Computed values

Compound  Space group  Case  Functional  Remark  Result
cubic NbMnNiAl  F-43m, no. 216  on the lattice of NbMnIrAl  DFT-HSE06  -  electronic DOS in a window of about ±0.2 eV centered on the Fermi energy 0.613 states/eV per atom; spin polarization around the Fermi energy -74.02 %; c<sub>44</sub> 64.92 GPa; largest on-site spin moment 3.536 μ_B
cubic Cd<sub>3</sub>In  Pm-3m, no. 221  +0.8% biaxial strain in the (001) plane  PBEsol+D3(BJ)  -  electronic DOS in a window of about ±0.2 eV centered on the Fermi energy 0.354 states/eV per atom; average Fermi velocity 13.91 10⁵ m/s
trigonal CV<sub>2</sub>  P-3m1, no. 164  -  DFT-HSE06  doubtful: the average over energy may be far from the value at the Fermi level itself, and can even change the other way  electronic DOS in a window of about ±0.2 eV centered on the Fermi energy 0.324 states/eV per atom
tetragonal Ag<sub>2</sub>CoSiTe<sub>4</sub>  I-4, no. 82  -  PBEsol+SOC  not the ground state  electronic DOS in a window of about ±0.2 eV centered on the Fermi energy 0.351 states/eV per atom; largest on-site spin moment 2.053 μ_B; magnitude of the largest atomic orbital magnetic moment 0.191 μ_B
BaYFeNiO5  P4mm  -  DFT-r2SCAN  -  electronic DOS in a window of about ±0.2 eV centered on the Fermi energy 0.146 states/eV per atom; spin polarization around the Fermi energy -36.76 %; largest on-site spin moment 4.018 μ_B
orthorhombic HfZr<sub>2</sub>N<sub>2</sub>  Immm, no. 71  -  DFT-r2SCAN  -  electronic DOS in a window of about ±0.2 eV centered on the Fermi energy 0.454 states/eV per atom; isotropic shear modulus μ (Hill approximation) 102.8 GPa; Young's modulus E in the Hill approximation 263.4 GPa; Poisson's ratio (Hill) 0.280; longitudinal sound speed in the polycrystalline material 6.131 km/s; transverse sound velocity v<sub>t</sub> of the polycrystalline aggregate 3.387 km/s
tetragonal La<sub>2</sub>NiCd<sub>4</sub>Ge<sub>2</sub>  I4/mmm, no. 139  -  vdW-DF2  -  electronic DOS in a window of about ±0.2 eV centered on the Fermi energy 0.434 states/eV per atom
tetragonal AsO<sub>2</sub>  I4<sub>1</sub>/amd, no. 141  -  DFT-PBEsol  -  electronic DOS in a window of about ±0.2 eV centered on the Fermi energy 0.296 states/eV per atom
tetragonal Ru<sub>3</sub>CoNi<sub>4</sub>  P4/mmm, no. 123  -  DFT-PBEsol  -  electronic DOS in a window of about ±0.2 eV centered on the Fermi energy 1.494 states/eV per atom; spin polarization around the Fermi energy -24.33 %; largest on-site spin moment 1.734 μ_B; orbital part of the moment on the most strongly magnetic element 0.101 μ_B
orthorhombic ScCoZn  Imma, no. 74  +2% biaxial strain in the (100) plane  DFT-r2SCAN  -  electronic DOS in a window of about ±0.2 eV centered on the Fermi energy 0.609 states/eV per atom; energy relative to the unstrained structure 6.915 meV atom⁻¹; half-trace of the in-plane stress tensor (compression negative) 3.930 GPa
tetragonal InGa<sub>2</sub>  I4/mmm, no. 139  +3% biaxial strain in the (001) plane, other dimensions held  LDA (VWN)  -  electronic DOS in a window of about ±0.2 eV centered on the Fermi energy 0.437 states/eV per atom; average Fermi velocity 12.52 10⁵ m/s
Hf4Mn  Ibam  +1% biaxial strain in the (001) plane, other dimensions held  BEEF-vdW  -  electronic DOS in a window of about ±0.2 eV centered on the Fermi energy 1.149 states/eV per atom; spin polarization around the Fermi energy -8.93 %; largest on-site spin moment 0.924 μ_B
rhombohedral PrCuO<sub>3</sub>  R-3c, no. 167  +3.38% shear strain between [11-20] and [0001]  SOGGA  -  electronic DOS in a window of about ±0.2 eV centered on the Fermi energy 1.602 states/eV per atom; spin polarization around the Fermi energy 75.43 %; largest on-site spin moment 1.497 μ_B
ReFe2Si  Fm-3m  -  OFR2  -  electronic DOS in a window of about ±0.2 eV centered on the Fermi energy 0.663 states/eV per atom; average Fermi velocity 3.044 10⁵ m/s; spin polarization around the Fermi energy 74.15 %; largest on-site spin moment 1.250 μ_B
tetragonal CaCo<sub>2</sub>Ga<sub>2</sub>  I4/mmm, no. 139  -  HISS+SOC  doubtful: it relaxed to a cell whose proportions differ from the given one's by over 8%  electronic DOS in a window of about ±0.2 eV centered on the Fermi energy 0.064 states/eV per atom
Bi3Sb2Se  Immm  -  DFT-PBEsol  -  electronic DOS in a window of about ±0.2 eV centered on the Fermi energy 0.535 states/eV per atom
Tb3ZrAs4  Cmmm  -  DFT-HSE06  -  electronic DOS in a window of about ±0.2 eV centered on the Fermi energy 0.218 states/eV per atom; spin polarization around the Fermi energy 2.81 %; largest on-site spin moment 6.042 μ_B
monoclinic PtAg<sub>2</sub>Sn<sub>4</sub>  C2/m, no. 12  -  OFR2  -  electronic DOS in a window of about ±0.2 eV centered on the Fermi energy 0.312 states/eV per atom
SrAg4Ge3  P4/mmm  on the lattice of SrZn4Ge3  HSE12s+SOC  -  electronic DOS in a window of about ±0.2 eV centered on the Fermi energy 0.302 states/eV per atom
PtNiGeSi  P4mm  -  DFT-PBEsol  -  electronic DOS in a window of about ±0.2 eV centered on the Fermi energy 0.248 states/eV per atom; average Fermi velocity 6.034 10⁵ m/s; isotropic shear modulus μ (Hill approximation) 59.65 GPa; Young's modulus E in the Hill approximation 160.3 GPa; c<sub>11</sub> 188.4 GPa; c<sub>12</sub> 149.8 GPa
cubic VCu<sub>3</sub>  Pm-3m, no. 221  -  WC  -  electronic DOS in a window of about ±0.2 eV centered on the Fermi energy 0.667 states/eV per atom; average Fermi velocity 3.511 10⁵ m/s; spin polarization around the Fermi energy -12.98 %; largest on-site spin moment 1.962 μ_B
orthorhombic TiNiPtCu  Pmmm, no. 47  at 6 GPa  LDA+SOC  -  electronic DOS in a window of about ±0.2 eV centered on the Fermi energy 1.090 states/eV per atom; average Fermi velocity 2.019 10⁵ m/s
orthorhombic Mn<sub>4</sub>Fe<sub>2</sub>InGa  Pmmm, no. 47  -  DFT-r2SCAN  -  electronic DOS in a window of about ±0.2 eV centered on the Fermi energy 0.818 states/eV per atom; spin polarization around the Fermi energy -9.86 %; largest on-site spin moment 3.207 μ_B
trigonal Y<sub>2</sub>AsSb  P3m1, no. 156  at 1.5 GPa  SOGGA  -  electronic DOS in a window of about ±0.2 eV centered on the Fermi energy 0.192 states/eV per atom